Simulation summary

r²SCAN predicts that C_O-F complex near the a-Al2O3/a-InGaZnO4 interface (within non-crystalline InGaZnO4, 1.2 Å from interface no. 1) (remark: one site in one model; its depth differs with its charge; includes a wider rearrangement of the stack; not checked against measurements) has a binding energy (positive if bound) relative to a free F atom (charge -1 before and after) of 5.26 eV.

r²SCAN gives C_O-F complex near the a-SiO2/a-InGaZnO4 interface (within non-crystalline InGaZnO4, 5.4 Å from interface no. 1) (remark: one site in one model; includes a wider rearrangement of the stack; an unsure charge correction; its depth differs with its charge; not checked against measurements) a binding energy (positive if bound) relative to a free F atom (Fermi level at the CBM of amorphous InGaZnO4) of 5.75 eV.